DFT results

| Formula | System | Theory | Remark | Single stable charge state over the full range of E_F in the Si gap [e] |
|---|---|---|---|---|
| O vacancy complexed with added nitrogen near the interface of a Si₄O₅N₂ film with its Si(001) substrate | 0.3 angstroms inside the Si₄O₅N₂ (amorphous) from interface 1 | TASK | one site in one model; shallow levels aren't counted | -1 |
| Si dangling bond (backed by three O) after F addition, near the SiO₂/Si(111) interface | 4.8 angstroms inside the SiO₂ (amorphous) from interface 2 | DFT-r2SCAN | one site in one model; shallow levels aren't counted; a lower structure may be missing | 0.00 |